Simulation summary

| compound | space group | method | remark | result |
|---|---|---|---|---|
| CsF6KNaSc | #47 | DFT-PBE | doubtful | hole effective mass mh* harmonically averaged over directions 2.667 mₑ |
| InGa3AlP4As | Cm | DFT (r2SCAN) | - | hole effective mass mh* harmonically averaged over directions 0.249 mₑ; excess enthalpy over a mechanical mixture of Cm Ga4AlP4As and Cm In4AlP4As 9.217 meV per atom |